DFT results

calcium nickel fluoride (CaNiF₆) (space group R3̄), temperature: 300; Boltzmann equation in PET-MAD (on a structure that the potential relaxed and DFT didn't); Λ_50 at 300 K (phonon BTE, MLIP): 17.6 nm
monoclinic lanthanum borate, temperature: 300; Boltzmann equation in PET-MAD (on a structure that the potential relaxed and DFT didn't); Λ_50 at 300 K (phonon BTE, MLIP): 6.3 nm
tetragonal lanthanum oxychloride, temperature: 300; Boltzmann equation in PET-MAD (on a structure that the potential relaxed and DFT didn't); Λ_50 at 300 K (phonon BTE, MLIP): 15.9 nm
LiCu2VS4 (space group P-42m), temperature: 300; Boltzmann equation in PET-OMat (on a structure that the potential relaxed and DFT didn't); Λ_50 at 300 K (phonon BTE, MLIP): 19.7 nm
PtGeTe (space group P213), temperature: 300; Boltzmann equation in PET-MAD (on a structure that the potential relaxed and DFT didn't); Λ_50 at 300 K (phonon BTE, MLIP): 95.9 nm
barium zinc arsenide (BaZn₂As₂) (space group P3̄m1), temperature: 300, grain: 50; Boltzmann equation in PET-MAD (on a structure that the potential relaxed and DFT didn't); Λ_50 at 300 K (phonon BTE, MLIP): 39.1 nm; mean phonon thermal conductivity κ_ph at 300 K and 50 nm grain size from the Boltzmann transport equation with a machine-learned interatomic potential: 2.4 W m⁻¹ K⁻¹
SrHgS2 (space group Pnnm), temperature: 300; Boltzmann equation in PET-MAD (on a structure that the potential relaxed and DFT didn't); Λ_50 at 300 K (phonon BTE, MLIP): 53.7 nm
ordered Cs₀.₅K₀.₅RhO₂ (space group P2/m), temperature: 300; Boltzmann equation in PET-MAD (on a structure that the potential relaxed and DFT didn't); Λ_50 at 300 K (phonon BTE, MLIP): 25.9 nm
intermetallic Ti₂IrAuSn₂ (space group P4̄m2), temperature: 300; Boltzmann equation in PET-MAD (on a structure that the potential relaxed and DFT didn't); Λ_50 at 300 K (phonon BTE, MLIP): 89.9 nm
LiScF₄ (lithium scandium tetrafluoride) (space group I4₁md), temperature: 300; Boltzmann equation in PET-MAD (on a structure that the potential relaxed and DFT didn't); Λ_50 at 300 K (phonon BTE, MLIP): 5.3 nm
sodium calcium antimonide (NaCaSb) (space group Pnma), temperature: 300; Boltzmann equation in PET-MAD (on a structure that the potential relaxed and DFT didn't); Λ_50 at 300 K (phonon BTE, MLIP): 15.6 nm
IrSbTe (space group P2₁3), temperature: 300; Boltzmann equation in PET-OMAD (on a structure that the potential relaxed and DFT didn't); Λ_50 at 300 K (phonon BTE, MLIP): 92.9 nm
CeNiSn (space group F-43m), temperature: 300; Boltzmann equation in PET-OMat (on a structure that the potential relaxed and DFT didn't); Λ_50 at 300 K (phonon BTE, MLIP): 13.6 nm
ordered Ga₀.₂Al₀.₈N (space group P3m1), temperature: 300; Boltzmann equation in PET-MAD (on a structure that the potential relaxed and DFT didn't); Λ_50 at 300 K (phonon BTE, MLIP): 154.0 nm
ZrO2 (space group P42/mnm), temperature: 300; Boltzmann equation in PET-OMAD (on a structure that the potential relaxed and DFT didn't); Λ_50 at 300 K (phonon BTE, MLIP): 21.9 nm
NaInO₂ (sodium indate) (space group R3̄m), temperature: 300; Boltzmann equation in PET-MAD (on a structure that the potential relaxed and DFT didn't); Λ_50 at 300 K (phonon BTE, MLIP): 27.9 nm